First-principles data

| Compound | Space group | System | Method | Remark | Seebeck coefficient S at T = 300 K and doping concentration 1e+18 cm⁻³ [uV/K] | Seebeck coefficient S at T = 300 K and doping concentration 1e+19 cm⁻³ [uV/K] | Seebeck coefficient S at T = 300 K and doping concentration 1e+20 cm⁻³ [uV/K] | Seebeck coefficient S at T = 300 K and doping concentration 1e+21 cm⁻³ [uV/K] |
|---|---|---|---|---|---|---|---|---|
| As3 Cu1 O8 | No. 12 | mobile holes (h⁺) | HSE06 + SOC | The holes are so heavy that they may hop rather than move in bands, which the calculation assumes | 777 | 578 | 380 | 181 |